Compound & Symmetry & Theory & Result \\
\hline
C10H10N2O2 & P21/c, No. 14 & r2SCAN+rVV10 & mh* (4° from a*) 14 m_e \\
Cd2InO6Pa & R3, No. 146 & r2SCAN shifted to the HSE06 gap & refractive index for 589 nm light polarised normal to the c axis 2.11; index of refraction along c at a wavelength of 589 nm 2.07 \\
CsGaS4U & P21/m, No. 11 & r2SCAN+rVV10 & calculated bandgap energy 0.83 eV \\
TaPt9In2 & P4/mmm & DFT-r2SCAN & volume-normalised absorption cross-section of a small spherical particle in water over 400–700 nm 9.6 μm²/μm³; volume-normalised absorption cross-section of a small spherical particle in water over 700–1350 nm 2.5 μm²/μm³ \\
AsCaNa & Pnma, No. 62 & DFT-HSE06 & calculated lowest direct bandgap 1.79 eV; calculated energy gap including spin-orbit interaction 1.73 eV \\
Cu2GaNi9 & P4/mmm, No. 123 & DFT-r2SCAN & R(450 nm) 60 %; R(550 nm) 63 %; R(633 nm) 65 %; R(650 nm) 66 % \\
C10H12Cl2N2 & P21/c & r2SCAN+rVV10 & ΔE_hull 150 meV per atom; E_coh 4.74 eV per atom; ρ 1.49 g cm⁻³ \\
Al2Ba3Cl2O5 & I213, No. 199 & r2SCAN + spin-orbit coupling & magnitude of the valence-band spin splitting 4 meV; spin splitting ΔCB 0.00 meV \\
Ag8AlSn2 & P-1, No. 2 & DFT-r2SCAN & shortest Ag–Al distance 2.82 Å; minimum Ag–Ag interatomic distance 2.83 Å; shortest Ag–Sn distance 2.91 Å \\
C6H10N4O6 & C2/c, No. 15 & r2SCAN+rVV10 & electron effective mass for density of states calculations 14 m_e; NC (300 K) 1.3e+21 cm^-3; energy separation to the next conduction band 0.00 eV; mh* 10 m_e; hole DOS mass mdh 15 m_e; valence-band effective DOS at 300 K 1.4e+21 cm^-3 \\
Pd4AgP & C2/c & DFT-r2SCAN & heat of formation -0.29 eV per atom \\
B6Ba2CaO12 & R-3c, No. 167 & DFT-r2SCAN & elastic tensor component C11 156 GPa; elastic tensor component C12 52.5 GPa; elastic tensor component C13 26.8 GPa; elastic tensor component C33 56.8 GPa; elastic tensor component C44 6.4 GPa; elastic tensor component C14 4.7 GPa \\